Calculated properties

[PBEsol (partly with r2SCAN force constants) + T-matrix and Boltzmann transport] bixbyite indium sesquioxide, point defect B_i, charge +3, no free-carrier scattering, 1e20 defects/cm³ (remark: the same calculation in r2SCAN missed its lab check on dopants that give free carriers; the defect's scattering is probably a little low): mean phonon-defect scattering rate (0.5 THz) = 0.23 ns⁻¹, mean phonon-defect scattering rate (1 THz) = 4.0 ns⁻¹, mean phonon-defect scattering rate (1.5 THz) = 24 ns⁻¹, mean phonon-defect scattering rate (2 THz) = 82 ns⁻¹, mean phonon-defect scattering rate (3 THz) = 140 ns⁻¹, mean phonon-defect scattering rate (4 THz) = 130 ns⁻¹
[HSE06 (partly with r2SCAN force constants) + T-matrix and Boltzmann transport] diamond cubic elemental silicon (Fd-3m, No. 227), point defect Ru_Si, neutral, 1e20 defects/cm³ (remark: the same calculation in r2SCAN missed its lab check; from a small supercell, whose images affect the defect strongly): mean phonon-defect scattering rate (1 THz) = 0.24 ns⁻¹, mean phonon-defect scattering rate (1.5 THz) = 1.7 ns⁻¹, mean phonon-defect scattering rate (2 THz) = 11 ns⁻¹, mean phonon-defect scattering rate (3 THz) = 250 ns⁻¹, mean phonon-defect scattering rate (4 THz) = 95 ns⁻¹, mean phonon-defect scattering rate (6 THz) = 89 ns⁻¹